First-principles data

Formula & Symmetry & Case & Functional & Remark & Result \\
\hline
TaNbB$_{3}$ (tantalum niobium boride) & Amm2 & - & r²SCAN & - & density of states within about 0.2 eV of the Fermi level 0.250 states/eV per atom \\
Ta$_{3}$NbN$_{4}$ (tantalum niobium nitride) & Imm2 & - & LDA & - & density of states within about 0.2 eV of the Fermi level 0.053 states/eV per atom \\
Ta-W-Ir compound TaW$_{3}$Ir$_{2}$ & Cmmm & - & GGA-PBEsol & doubtful: it relaxed to a cell whose proportions differ from the given one's by over 8% & density of states within about 0.2 eV of the Fermi level 0.463 states/eV per atom; shear modulus (Hill average) 86.52 GPa; Young's modulus (Hill average) 238.1 GPa; Poisson's ratio (Hill average) 0.376; longitudinal speed of sound in a polycrystal 4.667 km/s; transverse speed of sound in a polycrystal 2.080 km/s \\
AgSe (silver selenide) & I4/m & uniaxially strained by -2.4% along [001] & TASK & - & density of states within about 0.2 eV of the Fermi level 0.310 states/eV per atom \\
Fe$_{3}$As (iron arsenide) & Pm$\bar{3}$m & - & optB88-vdW & - & density of states within about 0.2 eV of the Fermi level 0.997 states/eV per atom; mean Fermi velocity 2.871 10⁵ m/s; spin polarisation near the Fermi level -21.69 %; shear modulus (Hill average) 41.92 GPa; Young's modulus (Hill average) 113.1 GPa; elastic constant C11 152.0 GPa \\
Bi (elemental bismuth) & Pnma & initial structure: P21/m & SCAN+rVV10 & doubtful: the k-mesh, or the interpolation on it, may be too coarse & density of states within about 0.2 eV of the Fermi level 0.436 states/eV per atom; mean Fermi velocity 6.486 10⁵ m/s \\
Ti$_{3}$PtO (titanium platinum oxide) & Pm$\bar{3}$m & - & HSE & - & density of states within about 0.2 eV of the Fermi level 0.474 states/eV per atom; spin polarisation near the Fermi level 43.79 %; largest spin moment on one atom 0.219 μB \\
Y-Sc-Pd compound YSc$_{2}$Pd$_{3}$ & P4/mmm & (001)-plane biaxial strain: -0.8% & vdW-DF-C09 & - & density of states within about 0.2 eV of the Fermi level 0.683 states/eV per atom \\
BaGe$_{2}$ (barium digermanide) & P$\bar{3}$m1 & - & PBEsol+D3(BJ) & - & density of states within about 0.2 eV of the Fermi level 0.182 states/eV per atom; mean Fermi velocity 4.609 10⁵ m/s \\
Cu2In3Si2 & C2/m & - & optPBE-vdW & doubtful & density of states within about 0.2 eV of the Fermi level 0.346 states/eV per atom \\
V$_{4}$MoSi$_{3}$ (vanadium molybdenum silicide) & Cmmm & external pressure of 2 GPa & r²SCAN & - & density of states within about 0.2 eV of the Fermi level 0.731 states/eV per atom \\
Ni3In2Se2 & R-3m & +1% biaxial strain in the (0001) plane & r²SCAN & - & density of states within about 0.2 eV of the Fermi level 0.510 states/eV per atom; energy relative to the unstrained cell 1.338 meV/atom; mean in-plane stress, positive in tension 1.346 GPa \\
Mg-Pt-Ni-In compound MgPtNiIn & F$\bar{4}$3m & external pressure of 6 GPa & GGA-PBEsol & - & density of states within about 0.2 eV of the Fermi level 0.489 states/eV per atom; mean Fermi velocity 6.892 10⁵ m/s \\
Ti-Ni-Zn compound Ti$_{2}$Ni$_{2}$Zn$_{3}$ & C2/m & - & r²SCAN & - & density of states within about 0.2 eV of the Fermi level 0.589 states/eV per atom \\
CS$_{2}$ (carbon bisulfide) & P$\bar{3}$m1 & - & LDA & - & density of states within about 0.2 eV of the Fermi level 0.371 states/eV per atom; mean Fermi velocity 7.325 10⁵ m/s; energy relative to the Cmce structure 864.0 meV/atom \\
Ti-V-In compound Ti$_{4}$VIn$_{3}$ & I4/mmm & uniaxially strained by +3% along [100] & optB86b-vdW & - & density of states within about 0.2 eV of the Fermi level 0.667 states/eV per atom \\
ZrIr2Co & P4/mmm & -3.6% biaxial strain in the (100) plane & mBEEF & - & density of states within about 0.2 eV of the Fermi level 0.742 states/eV per atom; mean Fermi velocity 4.375 10⁵ m/s; energy relative to the unstrained cell 59.67 meV/atom; mean in-plane stress, positive in tension -19.38 GPa \\
Ru7Ir & I4/mmm & - & vdW-DF & - & density of states within about 0.2 eV of the Fermi level 0.996 states/eV per atom \\
WPd3 & Pm-3n & - & TPSS & - & density of states within about 0.2 eV of the Fermi level 0.364 states/eV per atom \\
Ir-Cu-Al compound Ir$_{5}$CuAl$_{4}$ & P4/mmm & - & r²SCAN & - & density of states within about 0.2 eV of the Fermi level 0.242 states/eV per atom \\
Pt$_{2}$Ta$_{2}$SiGe & Pm & - & r²SCAN+rVV10 & - & density of states within about 0.2 eV of the Fermi level 0.336 states/eV per atom \\
La-Y-Al compound LaYAl$_{2}$ & Fm$\bar{3}$m & - & LDA & - & density of states within about 0.2 eV of the Fermi level 0.388 states/eV per atom \\
Ti-W-Co compound Ti$_{5}$WCo$_{4}$ & P4/mmm & external pressure of 5 GPa & LDA & - & density of states within about 0.2 eV of the Fermi level 1.027 states/eV per atom \\
CSe$_{2}$ (carbon diselenide) & P$\bar{3}$m1 & - & mBEEF & - & density of states within about 0.2 eV of the Fermi level 0.601 states/eV per atom; mean Fermi velocity 6.027 10⁵ m/s \\